DFT results

At the r2SCAN+rVV10 with HSE06 band edges level, P63/mmc Zr3Al3C5(0001) on I23 Bi12GeO20(110) (remark: this method failed a lab check: a barrier's change between two metals on one substrate) shows an electron barrier of 1.16 eV.